When the point defect Sr_Ba in Ba2MgUO6 in Fm-3m (on 1 of 8 sublattice sites) is calculated with r²SCAN, the lattice parameter a is 8.370 Å, the ⟨d_NN⟩ (dopant site, 12-fold coordination) is 2.926 Å and the relative change in mean atomic volume is -0.752 %.
When the (11-20) surface of Nb2GaN in P63/mmc (7.8 Å film) is calculated with r²SCAN, the calculated band-gap energy is 0.00 eV.
We ran GGA-PBEsol on the point defect Ce_La (19-fold site) in La2Ti2SiO9 in C2/m (on 1 of 4 sublattice sites) and found that its lattice parameter a is 16.88 Å, its lattice parameter b is 5.691 Å, its c-axis lattice parameter is 7.613 Å, its average nearest-neighbor distance at the doped site is 2.204 Å and its relative change in mean atomic volume is -0.868 %.
We ran r2SCAN+rVV10 on a (10-10)-oriented surface of MgPb3S2Se2 in R-3m (t_film = 4.7 Å) and found that its electron affinity χ is 3.11 eV.
When a (1 1 0)-oriented surface of Ra2LuMoO6 in Fm-3m (t_film = 8.9 Å) is calculated with HSE, the work function Φ is 2.68 eV.
When a (1 0 0)-oriented surface of In2GaAlTe4 in C2 (t_film = 10.5 Å) is calculated with HSE (remark: doubtful: the cells may differ in a second way, such as a distortion that only some of them made, so their differences needn't come from the stated change), the electron affinity χ is 4.74 eV.
We ran GGA-PBEsol on the point defect V_Sn× in BaAlSnH in P3m1 (36 atoms/cell) and found that its calculated occupied-unoccupied gap is 0.000 eV.
When the point defect In_Sn (site 3 of 4) in SnGeTe2 in Cm (on 1 of 12 sublattice sites) is calculated with GGA-PBEsol, the ΔE_sub is 0.15 eV.
We ran rev-vdW-DF2 on the point defect V_In× (site 3 of 6) in In6AlAs2Sb5 in Cm (42-atom simulation cell, with respect to the elemental phases) (remark: doubtful: it includes the strain energy of another functional's geometry) and found that its energy of formation is 1.59 eV.
We ran HSE on the point defect V_O× (site 2 of 14) in α-Y2Si2O7 in P-1 (44-atom simulation cell, with respect to the elemental phases) and found that its energy of formation is 5.68 eV.
When a (1 0 0)-oriented surface of ScSeS in P2_1 (t_film = 7.4 Å) is calculated with r2SCAN+D3(BJ)-ATM (remark: doubtful: the cells may differ in a second way, such as a distortion that only some of them made, so their differences needn't come from the stated change), the electron affinity χ is 3.67 eV.
We ran PBEsol+DMFT on Ba2Fe2OSe2F2 in I4/mmm and found that its largest persistent d-electron local moment in the paramagnet is 3.820 μ_B and its largest equal-time local magnetic moment of any d shell is 3.845 μ_B.
We ran GGA-PBEsol on a (0 0 1)-oriented surface of Pd8Al in I4/mmm (t_film = 7.7 Å) and found that its surface energy γ is 1.93 J/m^2.
We ran r²SCAN on MoIn2SbO8 in Cmmm (remark: not the ground state) and found that its max. atomic spin moment m_s is 0.591 μ_B.
When the point defect Vac_V× in a sheet of MgV2O2F8 (26 atoms/cell) is calculated with HSE03 (remark: doubtful), the electron affinity χ is 8.97 eV.
We ran r²SCAN on Sc6Zn4CdSi in Cmmm and found that its density of states within about 0.4 eV of the Fermi energy is 0.645 states/eV per atom and its E_mix (ref. Sc6Zn5Si and Sc6Cd5Si, both Cmmm) is 9.853 meV atom⁻¹.
We ran EAM (force field) on a (1 0 0)-oriented surface of Ni3Fe in P4/nmm (t_film = 6.1 Å) and found that its surface energy γ is 1.98 J/m^2.
We ran SOGGA on CoAu2Sn4 in P-1 and found that its density of states within about 0.4 eV of the Fermi energy is 0.518 states/eV per atom.
We ran r2SCAN+rVV10 on a (1 1 0)-oriented surface of FeCo2Pt3Ni2 in P4mm (t_film = 9.4 Å) and found that its density of states within about 0.2 eV of the Fermi energy is 0.777 states/eV per atom, its degree of spin polarisation around E_F is -61.53 % and its max. atomic spin moment m_s is 3.279 μ_B.
When the point defect In_Hg in AgCuHgSiSe4 in I-4 (on 1 of 4 sublattice sites) is calculated with vdW-DF2 (remark: doubtful), the M_tot per cell is 0.017 μ_B and the max. atomic spin moment m_s is 0.003 μ_B.
When the point defect V_Ga× (next to 6 Ga, 1 In and 3 Zn) in Zn6InGa8 in R-3 (30-atom simulation cell, with respect to the elemental phases) is calculated with PET-MAD-S 1.6 (machine-learned potential), the energy of formation is -0.01 eV.
We ran SevenNet-0 (machine-learned potential) on Ag2BiO4 in I41/a and found that its G_H is 36.55 GPa, its E_Hill is 97.60 GPa, its stiffness matrix element C11 is 145.4 GPa, its stiffness matrix element C12 is 69.89 GPa, its stiffness matrix element C13 is 67.99 GPa and its stiffness matrix element C33 is 191.4 GPa.
We ran r2SCAN+SOC on Cs3GaF6 in R-3 (remark: doubtful: it includes the strain energy of another functional's geometry) and found that its ΔH_f is -3.04 eV/atom.
When SrGa5 in P6/mmm is calculated with HSE, the calculated band-gap energy is 0.00 eV.
When a (11-20)-oriented surface of MgCd2Zn2Se5 in R3m (t_film = 4.1 Å) is calculated with HSE03 (remark: doubtful: it includes the strain energy of another functional's geometry), the surface energy γ is 0.27 J/m^2.
When a (1 0 1)-oriented surface of Sr3Ti2O6 in I4/mmm (t_film = 11.5 Å) is calculated with GGA-PBEsol, the density of states within about 0.2 eV of the Fermi energy is 0.380 states/eV per atom.
When Al substituting for Ga (4-fold site) in BaAu2Ga2 in P4/nmm (1 in 16) is calculated with HSE, the density of states within about 0.4 eV of the Fermi energy is 0.472 states/eV per atom.
When Pd2AuAgSn4 in P2/m is calculated with r²SCAN, the lattice parameter a is 5.633 Å, the lattice parameter b is 4.198 Å and the c-axis lattice parameter is 7.234 Å.
We ran AM05 on a neutral Ga vacancy (12-fold site) in BaNi4Ga6 in P-6m2 (33-atom cell) and found that its density of states within about 0.4 eV of the Fermi energy is 0.495 states/eV per atom.
When the point defect Sn_As in filled skutterudite LaRu4As12 (on 1 of 24 sublattice sites) is calculated with rev-vdW-DF2, the density of states within about 0.4 eV of the Fermi energy is 0.426 states/eV per atom.
We ran r²SCAN on a (1 0 0)-oriented surface of HfNiGe2 in P4/nmm (t_film = 9.5 Å) and found that its density of states within about 0.2 eV of the Fermi energy is 0.568 states/eV per atom.
We ran r2SCAN+rVV10 on MoPd2 in R-3m and found that its density of states within about 0.2 eV of the Fermi energy is 0.991 states/eV per atom and its Fermi-surface average of v_F is 4.390 10⁵ m/s.